* gas-phase reaction SiCl(CH3)3 + Si(OH)(OSiH3)3 → Si(OH)(CH3)3 + SiCl(OSiH3)3, second reactant: a molecular model of a lone silanol; surface modeled: silica: PBE0-D3(BJ)//ωB97X-D3(BJ) (remark: not checked against measurements; a lower saddle may exist) ΔH‡ (298 K, singlet path, vs. separated reactants) 94.2 kJ mol⁻¹
* gas-phase oxidative addition of HCl to Ni(PF3)3 to form NiHCl(PF3)3: PW6B95-D3(BJ)//ωB97X-D3(BJ) (remark: the same calculation in ωB97M-V missed its lab check on activation energies) ΔH‡ (298 K, singlet path, vs. separated reactants) 14.4 kJ mol⁻¹
* the gas-phase reaction Hf(MeCp)2(CH3)2 + cyclo[OSiH2OSiH2] → Hf(OSiH2OSiH2CH3)(MeCp)2(CH3), second reactant: a molecular model of a siloxane ring of two Si; surface modeled: silica: ωB97M-V//ωB97X-D3(BJ) (remark: not checked against measurements) ΔH‡ (298 K, singlet path, vs. separated reactants) 1.0 kJ mol⁻¹
* gas-phase ligand-exchange reaction MoCl5 + SiH2Cl2 → MoHCl4 + SiHCl3: PW6B95-D3(BJ)//ωB97X-D3(BJ) (ωB97X-V for some structures) (remark: not checked against measurements) enthalpy barrier at 298 K with respect to the free reactants on the doublet potential energy surface 36.0 kJ mol⁻¹
* the gas-phase reaction AlH2(vinyl) → AlH + C2H4: ωB97M(2)//ωB97M-V (remark: not checked against measurements) enthalpy of activation at 298 K (one step) 286.0 kJ mol⁻¹
* gas-phase reaction AlH3(NEtMe2) + HF → AlH2F(NEtMe2) + H2: r²SCAN-D4//PBE0-D3(BJ) (remark: not checked against measurements; the reactants first form a complex; the barrier from the reactants' complex may be much higher) ΔH^‡ at 298 K for one step, referenced to isolated reactants -18.5 kJ mol⁻¹
* abstraction PtCl2(CO)2(g) + H(g) → PtCl(CO)2(g) + HCl(g): PW6B95-D3(BJ)//ωB97X-D3(BJ) (remark: the same calculation in ωB97M-V missed its lab check on activation energies; strong spin-orbit coupling is left out) enthalpy barrier at 298 K with respect to the free reactants on the doublet potential energy surface -51.6 kJ mol⁻¹
* gas-phase reaction Mo(NtBu)2(StBu)2 + SiH4 → Mo(NtBu)2H(StBu) + SiH3(StBu): ωB97M-V//PBE0-D3(BJ) (remark: not checked against measurements) ΔH^‡ at 298 K for one step, referenced to isolated reactants 90.4 kJ mol⁻¹, ΔG‡ (298 K, 1 bar), one step, relative to separated reactants 137 kJ mol⁻¹, ΔG‡ (500 K, 1 bar), one step, relative to separated reactants 169 kJ mol⁻¹, ΔG‡ (700 K, 1 bar), one step, relative to separated reactants 200 kJ mol⁻¹
* gas-phase reaction W(NEt2)6 → W(NHEt)(NEt2)5 + C2H4: ωB97M(2)//PBE0-D3(BJ) (remark: not checked against measurements) enthalpy of activation at 298 K (one step) 276.5 kJ mol⁻¹
* gas-phase oxidative addition of NH3 to Pt(CH3)2(CO) to form PtH(CH3)2(NH2)(CO): ωB97M-V//ωB97X-D3(BJ) (remark: this method missed its lab check on activation energies) ΔH‡ (298 K, singlet path, vs. separated reactants) 95.6 kJ mol⁻¹
* the gas-phase reaction SiH3N(C(CH3)(NCH(CH3)2))(CH(CH3)2) → CH3CH(CH3)NC(CH3)NC(CH3)CH3 + SiH4: optB88-vdW//PBE0-D3(BJ) (remark: the same calculation in ωB97M-V missed its lab check on main-group barriers) activation enthalpy at 298 K (one step) 194.8 kJ mol⁻¹
* gas-phase reaction Al(CH3)3 + SiH3NHSiH3 → Al(N(SiH3)2)(CH3)2 + CH4, second reactant: a molecular model of an imide bridge; surface modeled: silicon nitride: PBE0-D3(BJ)//ωB97X-D3(BJ) (remark: not checked against measurements) ΔH‡ (298 K, singlet path, vs. separated reactants) -4.4 kJ mol⁻¹